Compound	Symmetry	Method	Result
Ti3InGa2	P4/mmm	r2SCAN	interband ε2 (0.5 eV) 34; interband ε2 (0.75 eV) 28; interband ε2 (1 eV) 25; interband ε2 (1.25 eV) 26; interband ε2 (1.5 eV) 20; interband ε2 (2 eV) 17
Hf3CuZn2	P4/mmm	r2SCAN	site moments (Cu) 0.08 μB
EuLuSi4N7	P63mc	r2SCAN	electrons per atom (filled shells, Lu 4f) 14; band centre from the valence band top (filled shells, Lu 4f) -4.78 eV; electrons per atom (filled shells, Si 3p) 1.1; band centre from the valence band top (filled shells, Si 3p) -7.54 eV; electrons per atom (filled shells, N 2p) 4.4; band centre from the valence band top (filled shells, N 2p) -5.91 eV
TiGa3	Pm-3m	r2SCAN	permittivity at 633 nm (ε1) 4.0; permittivity at 633 nm (ε2) 17